{"compound": "ordered Ga₀.₁₂₅Al₀.₈₇₅N", "space_group": "Cm", "system": "Crᵢ, ordered phase of the alloy", "method": "DFT-r2SCAN", "remark": "this charge state isn't settled", "nearest-neighbor Cr-N distance (charge state 0) [Å]": 1.96}